## amorphous InGaZnO4 (cooled at 3 K/ps), O atom (bonded to 2 In and 1 Zn; 3.16 Å from the defect) at interstitial H (charge -1; as a hydroxyl; nearest metals Ga at 2.5 Å, Zn at 2.5 Å, In at 2.6 Å, In at 2.6 Å and Zn at 3.3 Å)
LAK on r²SCAN geometries results
remark: such values missed their lab check; a learned potential made the glass; it may ionize in a larger cell; metals trap two of the electrons, and in HSE06 such forms are almost never as stable as charge +1
nuclear quadrupole coupling constant C_Q of ¹⁷O: 3.76 MHz